HSE06 ΔSCF on r²SCAN+rVV10 geometries run on low-cristobalite SiO₂(101) covered with NH₂ at an areal density of 4.9 nm⁻², O atom (in CHO; bonded to C, and to Si of the surface) of reacted CO (turned into CH2NO (with NH2 from the slab, on Si)), adsorbed at an areal density of 0.61/nm² (remark: its lab check passed, but had no case like this; one of several forms of this termination; the surface is metastable, as it has a lower form; other products may be lower) finished: binding energy E_b of the oxygen 1s level with respect to the vacuum level of the surface without adsorbates (calibrated to one measured line) = 537.40 eV, O 1s relative binding energy (substrate line set to zero) = 1.10 eV
r²SCAN ΔSCF on r²SCAN+rVV10 geometries run on surface-hydroxylated m-HfO₂(1̄11) (2.3 OH_t and 2.3 OH_br per nm²), surface O atom (bonded to 2 Hf, and to Al of the adsorbate; 0.7 Å below the adsorbate-free surface's top heavy atom) beside the adsorbed product of the step O-AlMeCl* + H2O → O-AlCl(OH)* + CH4 (earlier: AlMe2Cl monomer binds at O-H and loses Me as CH4), adsorbed at an areal density of 0.76/nm² (remark: its lab check passed, but had no case like this; the product may have lower forms) finished: binding energy E_b of the oxygen 1s level with respect to the vacuum level of the surface without adsorbates (calibrated to one measured line) = 535.30 eV, O 1s relative binding energy (substrate line set to zero) = 0.10 eV, initial-state term of ΔE_B(O 1s) relative to the substrate line = -0.48 eV, final-state contribution to the O 1s core-level shift relative to the substrate peak = 0.58 eV
HSE06 ΔSCF on r²SCAN+rVV10 geometries run on bare, unpassivated (0001) surface of the α polymorph of Al₂O₃, surface O atom (bonded to 3 Al, and to C of the adsorbate; 0.1 Å below the adsorbate-free surface's top heavy atom) beside intact adsorbed CH2, adsorbed at an areal density of 0.73/nm² finished: binding energy E_b of the oxygen 1s level with respect to the vacuum level of the surface without adsorbates (calibrated to one measured line) = 536.74 eV, O 1s relative binding energy (substrate line set to zero) = 1.50 eV